Q: What does DFT-r2SCAN give for Pb2CdS2Se [Cm] (+3% biaxial strain in the (001) plane)?
A: The total energy per atom referenced to zero strain is 8.902 meV/atom and the average in-plane stress (σxx + σyy)/2 (tensile > 0) is 1.657 GPa.

Task: estimate the DFT-r2SCAN result for zinc silicon nitride (ZnSiN₂) [I4̄2d] (under biaxial strain of +3% in the (110) plane, other dimensions fixed).
Answer: total energy per atom referenced to zero strain 28.46 meV/atom and average in-plane stress (σxx + σyy)/2 (tensile > 0) 13.93 GPa

Task: estimate the PET-OMAD-S (machine-learned potential) result for infinite-layer SrCuO₂ (under biaxial strain of +1.6% in the (001) plane, other dimensions fixed).
Answer: total energy per atom referenced to zero strain 7.577 meV/atom and average in-plane stress (σxx + σyy)/2 (tensile > 0) 5.665 GPa

Q: What does DFT-r2SCAN give for MgCdZnS₃ [P3m1] (under biaxial strain of -3.6% in the (0001) plane, other dimensions fixed)?
A: The total energy per atom referenced to zero strain is 29.43 meV/atom and the average in-plane stress (σxx + σyy)/2 (tensile > 0) is -6.080 GPa.

Q: What does PET-MAD-S 1.6 (machine-learned potential) give for InAl₂PAs₂ [I4̄m2] (uniaxial strain ∥ [110]: -3%)?
A: The total energy per atom referenced to zero strain is 4.397 meV/atom and the tension-positive uniaxial stress is -1.893 GPa.

Task: estimate the PET-MAD-S 1.6 (machine-learned potential) result for Be₃Zn₃S₅Se [P3m1] (under biaxial strain of +2% in the (0001) plane, other dimensions fixed).
Answer: total energy per atom referenced to zero strain 7.949 meV/atom and average in-plane stress (σxx + σyy)/2 (tensile > 0) 3.504 GPa

Q: What does SevenNet-l3i5 (machine-learned potential) give for MgInGaO₄ [R3m] (-3% (0001) biaxial strain)?
A: The total energy per atom referenced to zero strain is 17.47 meV/atom and the average in-plane stress (σxx + σyy)/2 (tensile > 0) is -8.139 GPa.

Task: estimate the SevenNet-l3i5 (machine-learned potential) result for anti-NiAs-type niobium mononitride (uniaxial strain ∥ [0001]: +1.6%).
Answer: total energy per atom referenced to zero strain 3.710 meV/atom and tension-positive uniaxial stress 7.180 GPa

Q: What does AM05 give for BaBi₂Al₂O₇ [R32] (+1.5% (0001) biaxial strain)?
A: The total energy per atom referenced to zero strain is 3.136 meV/atom and the average in-plane stress (σxx + σyy)/2 (tensile > 0) is 1.810 GPa.

Q: What does DFT-r2SCAN give for wurtzite-derived Mg2SbN3 [Cmc21] (-2.4% uniaxial strain along [001])?
A: The total energy per atom referenced to zero strain is 3.668 meV/atom and the tension-positive uniaxial stress is -3.350 GPa.

Q: What does DFT (LDA) give for In₃AlNP₃ [Cm] (sheared by +1.8% between the [001] and [010] axes)?
A: The total energy per atom referenced to zero strain is 0.850 meV/atom and the stress in shear is 0.739 GPa.

Task: estimate the DFT-r2SCAN result for Hg3Zn5S5Se3 [P3m1] (+2.4% biaxial strain in the (0001) plane, other dimensions held).
Answer: total energy per atom referenced to zero strain 10.90 meV/atom and average in-plane stress (σxx + σyy)/2 (tensile > 0) 3.002 GPa